Calculated properties

We ran rev-vdW-DF2 on a neutral vacancy on the tantalum sublattice (next to 8 Ru, 4 Ta and 2 Ti) in Ru2TaTi (space group Cmmm, #65) (24-atom cell, chemical potentials of the pure elements) (remark: doubtful: it includes the strain energy of another functional's geometry) and found that its E_f is 1.3 eV.